DFT results

Crystal  Symmetry  System  Functional  Remark  Nuclear quadrupole coupling constant CQ of ⁷³Ge [MHz]
rutile germanium(IV) oxide  P4_2/mnm, no. 136  Cu_Ge center, charge -2, spin 1/2, about C2h symmetry, nucleus: Ge with 6 O at 1.83 to 1.96 Å, 3.38 Å from the atom with the most spin, mean of 2 alike  r2SCAN on HSE06 geometries  the sign means little, as η is near 1  -8.98